DFT results

According to PET-MAD-S 1.6 (machine-learned potential), HfZrCu (I4mm) has an elastic constant C44 of 69.52 GPa, a Poisson's ratio (Hill average) of 0.305, a longitudinal speed of sound in a polycrystal of 4.107 km/s, a transverse speed of sound in a polycrystal of 2.177 km/s and an elastic Debye temperature of 272.0 K.
At the PET-OMat-S (machine-learned potential) level, In2Al3As5 (R3m) shows an elastic constant C44 of 28.88 GPa, a Poisson's ratio (Hill average) of 0.262 and a Vickers hardness (empirical estimate) of 4.938 GPa.
According to GGA-PBE, Mo₃InTe₃ (P6₃/m) (remark: doubtful) has an elastic constant C44 of 18.29 GPa, a Poisson's ratio (Hill average) of 0.258, a longitudinal speed of sound in a polycrystal of 2.881 km/s, a transverse speed of sound in a polycrystal of 1.646 km/s and an elastic Debye temperature of 182.8 K.
According to MACE-MPA-0 (machine-learned potential), Al₈C₄S₃O (R3m) has an elastic constant C44 of 34.61 GPa, a highest zone-centre vibration of the computed cell of 692.5 cm⁻¹, an energy of mixing from Al2CO and Al2CS in the R3m structure of -6.582 meV/atom, a Poisson's ratio (Hill average) of 0.266, a longitudinal speed of sound in a polycrystal of 7.743 km/s and a transverse speed of sound in a polycrystal of 4.372 km/s.
According to PET-OMAD-S (machine-learned potential), Ta₂Nb₂C₃ (R3m) has an elastic constant C44 of 26.19 GPa.
According to PET-OMAD-S (machine-learned potential), NaScPd2 (P4/mmm) has an elastic constant C44 of 29.69 GPa, a Poisson's ratio (Hill average) of 0.306, a longitudinal speed of sound in a polycrystal of 3.494 km/s, a transverse speed of sound in a polycrystal of 1.847 km/s and an elastic Debye temperature of 233.1 K.
According to MACE-MPA-0 (machine-learned potential), ScAlO₃ (scandium orthoaluminate) (R3c) has an elastic constant C44 of 101.5 GPa and a Poisson's ratio (Hill average) of 0.260.
According to r²SCAN, In3Sb2P (I-4m2) has an elastic constant C44 of 29.47 GPa, a highest zone-centre vibration of the computed cell of 273.7 cm⁻¹, a Poisson's ratio (Hill average) of 0.289, a Vickers hardness (empirical estimate) of 3.616 GPa, a longitudinal speed of sound in a polycrystal of 3.872 km/s and a transverse speed of sound in a polycrystal of 2.110 km/s.
At the MACE-MPA-0+D3(BJ) (machine-learned potential) level, InGaSe₂ (P3̄m1) shows an elastic constant C44 of 11.00 GPa and a Poisson's ratio (Hill average) of 0.269.
At the GGA-PBE level, MgZnSiGeO₆ (R3) shows an elastic constant C44 of 54.90 GPa, a highest zone-centre vibration of the computed cell of 704.0 cm⁻¹, an energy of mixing from MgZnGe2O6 and MgZnSi2O6 in the R3 structure of 6.267 meV/atom, a Poisson's ratio (Hill average) of 0.288, a longitudinal speed of sound in a polycrystal of 7.622 km/s and a transverse speed of sound in a polycrystal of 4.157 km/s.
According to SevenNet-l3i5 (machine-learned potential), Sr₂AgO₄ (I4/mmm) has an elastic constant C44 of 36.72 GPa.
According to MACE-MPA-0 (machine-learned potential), TiMoN (I4̄m2) has an elastic constant C44 of 86.86 GPa, a Poisson's ratio (Hill average) of 0.319, a longitudinal speed of sound in a polycrystal of 6.585 km/s, a transverse speed of sound in a polycrystal of 3.394 km/s and an elastic Debye temperature of 491.4 K.
At the LDA level, Ge₂Sb₂Se₅ (P3̄m1) shows an elastic constant C44 of 42.15 GPa and a Poisson's ratio (Hill average) of 0.220.
According to PET-MAD-S 1.6+D3(BJ) (machine-learned potential), Cs₂TiBrICl₄ (I4mm) has an elastic constant C44 of 10.82 GPa, a highest zone-centre vibration of the computed cell of 329.2 cm⁻¹ and an energy of mixing from Cs2TiBrI5 and Cs2TiBrCl5 in the I4mm structure of 2.470 meV/atom.
At the EAM (force field) level, Co3Pt3Ni2 (R3m) shows an elastic constant C44 of 60.04 GPa.
At the PET-OMat-S (machine-learned potential) level, TiTaRu₂ (P4/mmm) shows an elastic constant C44 of 82.10 GPa, a Poisson's ratio (Hill average) of 0.352, a longitudinal speed of sound in a polycrystal of 5.255 km/s, a transverse speed of sound in a polycrystal of 2.508 km/s and an elastic Debye temperature of 338.6 K.
At the PET-OMat-S (machine-learned potential) level, RhCo (P6̄m2) shows an elastic constant C44 of 90.46 GPa.
At the r²SCAN level, RbKBr2 (P4/mmm) shows an elastic constant C44 of 6.05 GPa, a Poisson's ratio (Hill average) of 0.273, a longitudinal speed of sound in a polycrystal of 2.945 km/s, a transverse speed of sound in a polycrystal of 1.645 km/s and an elastic Debye temperature of 169.5 K.
At the MEAM (force field) level, Fe₂CoNi (P4/mmm) (remark: doubtful: the cell is unstable against strain in DFT) shows an elastic constant C44 of 127.7 GPa.
According to SevenNet-l3i5+D3(BJ) (machine-learned potential), Ti₂Sn₃S₅Se₅ (P3m1) has an elastic constant C44 of 11.67 GPa.
According to MACE-MPA-0 (machine-learned potential), NiAgIn₄ (I422) has an elastic constant C44 of 10.37 GPa.
At the MACE-MPA-0 (machine-learned potential) level, Au₂CuSn₃ (P6̄m2) shows an elastic constant C44 of 20.00 GPa, a Poisson's ratio (Hill average) of 0.391, a longitudinal speed of sound in a polycrystal of 3.033 km/s, a transverse speed of sound in a polycrystal of 1.285 km/s and an elastic Debye temperature of 153.5 K.
According to GFN1-xTB (tight binding), 3R-MoSeS (R3m) (remark: doubtful: it relaxed to a cell whose proportions differ from the given one's by over 8%) has an elastic constant C44 of 11.76 GPa and an energy of mixing from MoS2 and MoSe2 in the R3m structure of -9.864 meV/atom.
At the PET-OMat-S (machine-learned potential) level, MnNbO4 (I-4m2) (remark: doubtful: it relaxed to a cell whose proportions differ from the given one's by over 8%) shows an elastic constant C44 of 28.32 GPa, a Poisson's ratio (Hill average) of 0.363, a longitudinal speed of sound in a polycrystal of 6.899 km/s, a transverse speed of sound in a polycrystal of 3.203 km/s and an elastic Debye temperature of 457.0 K.